Calculated properties

B3-type ZnS with Ca at 8.33% cation-site occupancy (stress-free, one quasi-random Zn44Ca4S48 cell) was studied in r2SCAN meta-GGA (remark: not checked against measurements), where its lattice constant a equals 5.459 Å.